formula & space group & system & functional & result \\
\hline
B2 BeCo (110) & - & 11.0-Å-thick slab & DFT-PBEsol & density of states within about 0.2 eV of the Fermi level 1.046 states/eV per atom; spin polarisation near the Fermi level -53.90 %; largest spin moment on one atom 0.950 μB \\
Sc2InGaO6 (10-10) & P-3m1, No. 164 & 8.7-Å-thick slab & DFT-HSE06 & calculated band gap 3.45 eV \\